DFT results

[ωB97X-D3(BJ)] gaseous SiH2(OMe2), name: (dimethyl ether)dihydridosilicon: Hirshfeld charge of the silicon atom = -0.03 e, net Hirshfeld charge on each monatomic H ligand of the central Si = -0.13 e, Hirshfeld charge on the dimethyl ether ligand = 0.27 e
[ωB97X-D3(BJ)] gaseous Si(NMe2)2(OEt)⁺, singlet, cation of: bis(dimethylamido)(ethoxo)silicon: Hirshfeld charge of the silicon atom = 0.67 e, Hirshfeld partial charge on each N(CH3)2 ligand = 0.14 e, Hirshfeld fragment charge of the ethoxido ligand = 0.04 e
[ωB97X-D3(BJ)] gaseous SiCl2(SMe)⁺, singlet, cation of: dichloro(methanethiolato)silicon: Hirshfeld charge of the silicon atom = 0.54 e, Hirshfeld charge per Cl atom = 0.09 e, Hirshfeld charge on the methanethiolato ligand = 0.29 e
[ωB97X-D3(BJ)] gaseous SiMe3F⁺, doublet, cation of: fluorotrimethylsilane: Hirshfeld charge of the silicon atom = 0.61 e, least positive Hirshfeld charge on one methyl ligand = 0.09 e, most positive Hirshfeld partial charge among the CH3 ligands = 0.35 e, Hirshfeld charge of the fluorine atom = -0.14 e, Hirshfeld ρs(Si) = 0.17, minimum Hirshfeld spin population on a single methyl ligand = 0.06
[ωB97X-D3(BJ)] gaseous Si(OH)(OEt)⁺, doublet, cation of: ethoxo(hydroxo)silicon: Hirshfeld charge of the silicon atom = 0.81 e, net Hirshfeld charge of the hydroxide ligand = 0.04 e, Hirshfeld fragment charge of the ethoxido ligand = 0.15 e, Hirshfeld ρs(Si) = 0.71, integrated spin density on the OH ligand (Hirshfeld partitioning) = 0.13, Hirshfeld spin population on the ethoxy ligand = 0.16
[ωB97X-D3(BJ)] gaseous SiCl2(OtBu)⁺, singlet, cation of: (tert-butoxo)dichlorosilicon: Hirshfeld charge of the silicon atom = 0.67 e, Hirshfeld charge per Cl atom = 0.08 e, q_Hirshfeld(OtBu) = 0.16 e
[ωB97X-D3(BJ)] gaseous Si(OH)3, name: trihydroxosilicon: Hirshfeld charge of the silicon atom = 0.41 e, Hirshfeld charge on each OH ligand = -0.14 e, Hirshfeld ρs(Si) = 0.71, net Hirshfeld spin on each coordinated OH group = 0.10
[ωB97X-D3(BJ)] gaseous SiH2(nBu), name: butyldihydridosilicon: Hirshfeld charge of the silicon atom = 0.21 e, net Hirshfeld charge on each monatomic H ligand of the central Si = -0.08 e, Hirshfeld charge on the butyl ligand = -0.05 e, Hirshfeld ρs(Si) = 0.80, unpaired spin population on each terminal H of the central Si from Hirshfeld analysis = 0.05, Hirshfeld spin population on the butyl ligand = 0.11
[ωB97X-D3(BJ)] gaseous SiMe2I, name: iododimethylsilicon: Hirshfeld charge of the silicon atom = 0.25 e, net Hirshfeld charge of each methyl (CH3) ligand = -0.07 e, Hirshfeld charge of the iodine atom = -0.11 e, Hirshfeld ρs(Si) = 0.69, Hirshfeld spin on each CH₃ ligand = 0.09, Hirshfeld ρs(I) = 0.12
[ωB97X-D3(BJ)] gaseous SiPhF2, name: difluoro(phenyl)silicon: Hirshfeld charge of the silicon atom = 0.43 e, Hirshfeld charge on the phenyl ligand = -0.03 e, Hirshfeld charge per F atom = -0.20 e, Hirshfeld ρs(Si) = 0.73, Hirshfeld spin population on the phenyl ligand = 0.14, integrated spin density on each F atom (Hirshfeld partitioning) = 0.06
[ωB97X-D3(BJ)] gaseous SiCl, name: chlorosilylidyne radical: Hirshfeld charge of the silicon atom = 0.14 e, Hirshfeld charge of the chlorine atom = -0.14 e, Hirshfeld ρs(Si) = 0.89, Hirshfeld ρs(Cl) = 0.11
[ωB97X-D3(BJ)] gaseous Si(SH)2, name: bis(sulfanyl)silicon: Hirshfeld charge of the silicon atom = 0.14 e, Hirshfeld charge per sulfanyl ligand = -0.07 e
[ωB97X-D3(BJ)] gaseous SiH2(py), name: dihydrido(pyridine)silicon: Hirshfeld charge of the silicon atom = -0.09 e, net Hirshfeld charge on each monatomic H ligand of the central Si = -0.12 e, Hirshfeld charge on the pyridine ligand = 0.34 e
[ωB97X-D3(BJ)] gaseous SiMe3(OCH2CF3)⁺, doublet, cation of: trimethyl(2,2,2-trifluoroethoxy)silane: Hirshfeld charge of the silicon atom = 0.55 e, least positive Hirshfeld charge on one methyl ligand = 0.05 e, most positive Hirshfeld partial charge among the CH3 ligands = 0.30 e, Hirshfeld charge on the 2,2,2-trifluoroethoxo ligand = 0.02 e, Hirshfeld ρs(Si) = 0.15, minimum Hirshfeld spin population on a single methyl ligand = 0.04
[ωB97X-D3(BJ)] gaseous SiF3(dmp)⁺, doublet, rearranged, cation of: (3-dimethylaminopropyl)trifluorosilane: Hirshfeld charge of the silicon atom = 0.60 e, Hirshfeld q_min(F) = -0.18 e, Hirshfeld charge of the most positive fluorine atom = -0.16 e, Hirshfeld ρs(Si) = 0.00, integrated spin density on each F atom (Hirshfeld partitioning) = 0.00
[ωB97X-D3(BJ)] gaseous SiH2(iPr)⁺, singlet, cation of: dihydrido(isopropyl)silicon: Hirshfeld charge of the silicon atom = 0.61 e, net Hirshfeld charge on each monatomic H ligand of the central Si = 0.00 e, isopropyl Hirshfeld charge = 0.39 e
[ωB97X-D3(BJ)] gaseous SiOF⁻, singlet, anion of: fluorooxosilicon: Hirshfeld charge of the silicon atom = -0.07 e, Hirshfeld charge of the oxygen atom = -0.61 e, Hirshfeld charge of the fluorine atom = -0.31 e
[ωB97X-D3(BJ)] gaseous SiCpCl3⁻, doublet, anion of: trichloro(cyclopentadienyl)silane: Hirshfeld charge of the silicon atom = 0.20 e, charge on the Cp moiety from Hirshfeld population analysis = -0.33 e, Hirshfeld q_min(Cl) = -0.35 e, Hirshfeld charge of the most positive chlorine atom = -0.23 e, Hirshfeld ρs(Si) = 0.52, sum of Hirshfeld atomic spin populations over the Cp ligand = 0.05
[ωB97X-D3(BJ)] gaseous Si(nPr)F2, name: difluoro(propyl)silicon: Hirshfeld charge of the silicon atom = 0.41 e, Hirshfeld charge on the propyl ligand = 0.00 e, Hirshfeld charge per F atom = -0.20 e, Hirshfeld ρs(Si) = 0.72, Hirshfeld spin population on the propyl ligand = 0.16, integrated spin density on each F atom (Hirshfeld partitioning) = 0.06
[ωB97X-D3(BJ)] gaseous SiHF2Cl⁺, doublet, cation of: chlorodifluorosilane: Hirshfeld charge of the silicon atom = 0.73 e, Hirshfeld charge of the hydrogen atom = 0.03 e, Hirshfeld charge per F atom = -0.11 e, Hirshfeld charge of the chlorine atom = 0.48 e, Hirshfeld ρs(Si) = 0.02, Hirshfeld ρs(H) = 0.00
[ωB97X-D3(BJ)] gaseous SiH3(NMe2), name: (dimethylamino)silane: Hirshfeld charge of the silicon atom = 0.34 e, lowest Hirshfeld charge q(H) of any H atom bonded only to the central Si = -0.09 e, highest net Hirshfeld charge among H atoms bonded only to the central Si = -0.08 e, Hirshfeld charge of the dimethylamido group = -0.08 e
[ωB97X-D3(BJ)] gaseous SiI(OMe)3⁻, doublet, anion of: iodotrimethoxysilane (remark: the ion is at best metastable): Hirshfeld charge of the silicon atom = 0.33 e, Hirshfeld charge of the iodine atom = -0.52 e, minimum Hirshfeld fragment charge q(OMe) of one methoxo ligand = -0.28 e, highest Hirshfeld charge on a methoxy ligand = -0.26 e, Hirshfeld ρs(Si) = 0.55, Hirshfeld ρs(I) = 0.27
[ωB97X-D3(BJ)] gaseous SiHEt2⁻, singlet, anion of: diethylhydridosilicon: Hirshfeld charge of the silicon atom = -0.24 e, q_Hirshfeld(terminal H on central Si) = -0.16 e, Hirshfeld charge of each ethyl fragment = -0.30 e
[ωB97X-D3(BJ)] gaseous SiH(OH)2, name: hydridodihydroxosilicon: Hirshfeld charge of the silicon atom = 0.34 e, q_Hirshfeld(terminal H on central Si) = -0.07 e, Hirshfeld charge of the least positive hydroxo (OH) ligand = -0.15 e, maximum Hirshfeld charge among the hydroxo ligands = -0.13 e, Hirshfeld ρs(Si) = 0.72, unpaired spin population on the terminal H of the central Si from Hirshfeld analysis = 0.10
[ωB97X-D3(BJ)] gaseous SiH2Cl⁺, singlet, cation of: chlorosilyl radical: Hirshfeld charge of the silicon atom = 0.80 e, Hirshfeld charge per H atom = 0.03 e, Hirshfeld charge of the chlorine atom = 0.14 e
[ωB97X-D3(BJ)] gaseous SiMe3(dmae), name: (2-dimethylaminoethoxy)trimethylsilane: Hirshfeld charge of the silicon atom = 0.43 e, net Hirshfeld charge of each methyl (CH3) ligand = -0.10 e, Hirshfeld charge on the 2-dimethylaminoethoxo ligand = -0.13 e
[ωB97X-D3(BJ)] gaseous SiH2(NCMe), name: (acetonitrile)dihydridosilicon: Hirshfeld charge of the silicon atom = -0.04 e, net Hirshfeld charge on each monatomic H ligand of the central Si = -0.11 e, Hirshfeld charge on the acetonitrile ligand = 0.27 e
[ωB97X-D3(BJ)] gaseous SiF2ClBr⁻, doublet, anion of: bromochlorodifluorosilane: Hirshfeld charge of the silicon atom = 0.23 e, Hirshfeld charge per F atom = -0.25 e, Hirshfeld charge of the chlorine atom = -0.34 e, Hirshfeld charge of the bromine atom = -0.40 e, Hirshfeld ρs(Si) = 0.54, integrated spin density on each F atom (Hirshfeld partitioning) = 0.03
[ωB97X-D3(BJ)] gaseous SiHClBr⁻, singlet, anion of: bromochlorosilyl radical: Hirshfeld charge of the silicon atom = -0.14 e, Hirshfeld charge of the hydrogen atom = -0.15 e, Hirshfeld charge of the chlorine atom = -0.34 e, Hirshfeld charge of the bromine atom = -0.37 e
[ωB97X-D3(BJ)] gaseous SiMe(SH)⁻, doublet, anion of: methyl(sulfanyl)silicon: Hirshfeld charge of the silicon atom = -0.38 e, Hirshfeld charge on the CH₃ ligand = -0.28 e, total Hirshfeld charge of the mercapto group = -0.33 e, Hirshfeld ρs(Si) = 0.80, Hirshfeld spin on the Me ligand = 0.10, Hirshfeld spin population on the sulfanyl ligand = 0.10
[ωB97X-D3(BJ)] gaseous SiH(NMe2)3, name: tris(dimethylamino)silane (3DMAS): Hirshfeld charge of the silicon atom = 0.42 e, q_Hirshfeld(terminal H on central Si) = -0.09 e, Hirshfeld partial charge on each N(CH3)2 ligand = -0.11 e
[ωB97X-D3(BJ)] gaseous Si(NMe2)2(OEt)⁻, singlet, anion of: bis(dimethylamido)(ethoxo)silicon: Hirshfeld charge of the silicon atom = 0.02 e, minimum q_Hirshfeld among the NMe₂ ligands = -0.35 e, highest charge on one dimethylamino ligand from Hirshfeld population analysis = -0.34 e, Hirshfeld fragment charge of the ethoxido ligand = -0.34 e